Simulation summary

| Crystal | Symmetry | Theory | Result | measured |
|---|---|---|---|---|
| SmOAt | P4/nmm, no. 129 | r²SCAN+rVV10 | volumetric mass density 8.05 g/cc; E_compound − E_competing phases -195 meV atom⁻¹ | - |
| LaSeCl | Pnma | r²SCAN+rVV10 | volumetric mass density 5.59 g/cc; E_compound − E_competing phases -26 meV atom⁻¹; cohesive energy of the solid 5.36 eV atom⁻¹ | - |
| Na3C | P-3 | r²SCAN+rVV10 | volumetric mass density 1.13 g/cc; E_compound − E_competing phases 9 meV atom⁻¹; cohesive energy of the solid 2.77 eV atom⁻¹; density of states at the Fermi energy 0.40 per eV per atom | - |
| CsTlCl₂ | Pm, no. 6 | DFT (r2SCAN) | volumetric mass density 4.70 g/cc; E_compound − E_competing phases 20 meV atom⁻¹; cohesive energy of the solid 3.03 eV atom⁻¹ | - |
| Ba₂NF | I4₁/amd, no. 141 | r²SCAN+rVV10 | volumetric mass density 5.62 g/cc; E_compound − E_competing phases 43 meV atom⁻¹; cohesive energy of the solid 4.52 eV atom⁻¹ | - |
| BiSiO₂N | P4mm, no. 99 | DFT (r2SCAN) | volumetric mass density 8.26 g/cc; E_compound − E_competing phases 540 meV atom⁻¹; cohesive energy of the solid 4.74 eV atom⁻¹ | - |
| Pr2Ru3Rh3B4 | P6/mmm | r²SCAN+rVV10 | volumetric mass density 9.69 g/cc; E_compound − E_competing phases 10 meV atom⁻¹; density of states at the Fermi energy 0.47 per eV per atom | - |
| Ru₃RhGe₄ | R3, no. 146 | DFT (r2SCAN) | volumetric mass density 10.04 g/cc; E_compound − E_competing phases 43 meV atom⁻¹; cohesive energy of the solid 5.28 eV atom⁻¹; density of states at the Fermi energy 0.36 per eV per atom | - |
| SrCaGe | Pnma, no. 62 | DFT (r2SCAN) | volumetric mass density 3.63 g/cc; E_compound − E_competing phases -32 meV atom⁻¹; cohesive energy of the solid 3.31 eV atom⁻¹ | - |
| Ra₂BaI₃F₃ | Pmmn, no. 59 | DFT (r2SCAN) | volumetric mass density 6.17 g/cc; E_compound − E_competing phases 2 meV atom⁻¹; cohesive energy of the solid 4.42 eV atom⁻¹ | - |
| Zn₂ScNbO₆ | R3, no. 146 | DFT (r2SCAN) | volumetric mass density 5.44 g/cc; E_compound − E_competing phases 55 meV atom⁻¹; cohesive energy of the solid 5.64 eV atom⁻¹ | - |
| chalcopyrite ZnSnP₂ | - | DFT (r2SCAN) | volumetric mass density 4.52 g/cc; E_compound − E_competing phases -26 meV atom⁻¹; cohesive energy of the solid 3.15 eV atom⁻¹ | density 4.527 g/cm³ (chalcopyrite, X-ray) |
| Li₂TiN₂ | P3̄m1, no. 164 | DFT (r2SCAN) | volumetric mass density 3.38 g/cc; E_compound − E_competing phases 27 meV atom⁻¹ | - |
| NaAu | Pm3̄m, no. 221 | DFT (r2SCAN) | volumetric mass density 8.79 g/cc; E_compound − E_competing phases 79 meV atom⁻¹; cohesive energy of the solid 2.52 eV atom⁻¹; density of states at the Fermi energy 0.17 per eV per atom | - |
| Na₃AuN₄ | P3̄m1, no. 164 | DFT (r2SCAN) | volumetric mass density 4.46 g/cc; E_compound − E_competing phases 86 meV atom⁻¹; cohesive energy of the solid 3.33 eV atom⁻¹; density of states at the Fermi energy 0.51 per eV per atom | - |
| HfTaZn₄ | P6̄m2, no. 187 | DFT (r2SCAN) | volumetric mass density 11.21 g/cc; E_compound − E_competing phases 26 meV atom⁻¹; cohesive energy of the solid 3.57 eV atom⁻¹; density of states at the Fermi energy 0.47 per eV per atom | - |